DFT results

When a surface Al atom (bonded to 3 O and H; 0.4 Å above the adsorbate-free surface's top heavy atom) beside intact adsorbed SiH3Cl on pristine (0001) facet of α-phase Al₂O₃ (coverage 0.73 × 10¹⁴ cm⁻²) is calculated with PBEsol ΔSCF on r2SCAN+rVV10 geometries (remark: its lab check passed, but had no case like this; partly dissociated, with a bond stretched by over 18%; its calibration, in a metal, may not carry over; at best metastable, as a reacted form is lower; a bond of the surface opens), the core-level Al 2p3/2 binding energy (from the vacuum level of the adsorbate-free surface, calibrated to one measured line) is 78.91 eV.